Computed values

| Compound | System | Method | Remark | Distance of closest approach at 1 eV [Å] | Distance of closest approach at 3 eV [Å] | Distance of closest approach at 10 eV [Å] | Distance of closest approach at 30 eV [Å] | Distance of closest approach at 100 eV [Å] |
|---|---|---|---|---|---|---|---|---|
| pair of neutral Ar and Hf atoms in vacuum | lowest electronic state found, head-on collision, by centre-of-mass energy | scalar-relativistic PBE0 | not checked against measurements; lacks spin-orbit coupling, which matters here | 2.350 | 2.021 | 1.693 | 1.397 | 1.085 |